Simulation summary

magnesium polonide (MgPo) in F4̄3m / r²SCAN / shear modulus: 12 GPa / Young's modulus: 31 GPa
thortveitite-type indium disilicate / r²SCAN / shear modulus: 69 GPa / Young's modulus: 182 GPa
silicon tetrafluoride (SiF₄) in I4̄3m / r2SCAN+D4 / shear modulus: 5 GPa / Young's modulus: 13 GPa
ZrTi₃Mn₈ in P3m1 / PBEsol / shear modulus: 59 GPa / Young's modulus: 162 GPa
AuAs₃ in I4̄2d / r2SCAN+rVV10 / shear modulus: 19 GPa / Young's modulus: 52 GPa
KSrRhNbO6 in Fddd / PBEsol / shear modulus: 98 GPa / Young's modulus: 249 GPa
Sc2SiAs in Cmcm, no spin / r²SCAN / shear modulus: 62.1 GPa / Young's modulus: 153 GPa
Fe₂CoBe₇Al₂ in R3̄m / r²SCAN / shear modulus: 126 GPa / Young's modulus: 293 GPa
BaAl₈V₄O₁₇ in P6₃/mmc / r2SCAN+U / shear modulus: 93 GPa / Young's modulus: 235 GPa
MgCo₂Be₈Si in I4̄2d / r²SCAN / shear modulus: 160 GPa / Young's modulus: 353 GPa
Ti₅Sn₂Si in I4/mcm / r²SCAN / shear modulus: 70 GPa / Young's modulus: 175 GPa
Ba₄ScCrRu₂O₁₂ in P4/mmm / r²SCAN / shear modulus: 103 GPa / Young's modulus: 256 GPa
Zn4Sn5Sb6Te in F-43m / r2SCAN+rVV10 / shear modulus: 27 GPa / Young's modulus: 68 GPa
Y₄Co₃RuO₁₄ in R3̄m / r2SCAN+U / shear modulus: 109 GPa / Young's modulus: 278 GPa
In3F5 in Pm / r2SCAN+rVV10 / shear modulus: 21 GPa / Young's modulus: 56 GPa
AlBN2 in I-42d / r²SCAN / shear modulus: 191 GPa / Young's modulus: 466 GPa
SiB₂O₅ in P3₁21 / r2SCAN+rVV10 / shear modulus: 37 GPa / Young's modulus: 84 GPa
Rh5Sn3 in Pbam / r²SCAN / shear modulus: 62 GPa / Young's modulus: 168 GPa
manganese selenide (MnSe) in P4/nmm / r²SCAN / shear modulus: 12 GPa / Young's modulus: 28 GPa
beryllium phosphide (Be₃P₂) in I4₁/amd / r²SCAN / shear modulus: 77 GPa / Young's modulus: 182 GPa
Cr₃IrS₆ in R3̄ / r²SCAN / shear modulus: 59 GPa / Young's modulus: 145 GPa
Hf₂₀Zr₆CoC₂₇ in Fm3̄m / r²SCAN / shear modulus: 182 GPa / Young's modulus: 437 GPa
MgFe₂ZnGe₂ in P4/nmm / r²SCAN / shear modulus: 48 GPa / Young's modulus: 122 GPa
Bi₂Sn₂Te₅ in P3̄m1 / r2SCAN+rVV10 / shear modulus: 22 GPa / Young's modulus: 55 GPa
Na2BaSiO4 in I-42m / r²SCAN / shear modulus: 36 GPa / Young's modulus: 93 GPa
TiMn4Co8Si3 in Pm-3m / r²SCAN / shear modulus: 123 GPa / Young's modulus: 312 GPa
molybdenum digermanide (MoGe₂) in Pnma / r²SCAN / shear modulus: 125 GPa / Young's modulus: 301 GPa
Rb₂HgP in R3̄m / r²SCAN / shear modulus: 8 GPa / Young's modulus: 22 GPa
Fe₂GaVO₆ in Pna2₁ / r2SCAN+U / shear modulus: 75 GPa / Young's modulus: 200 GPa
Y₂Fe₃CoSi₄ in P4/nmm / r²SCAN / shear modulus: 81 GPa / Young's modulus: 201 GPa
Tl₂Hg₃Te₄ in C2/c / r2SCAN+rVV10 / shear modulus: 13 GPa / Young's modulus: 32 GPa
SrB2O3(OH)2 in P2/c / r2SCAN+rVV10 / shear modulus: 52 GPa / Young's modulus: 134 GPa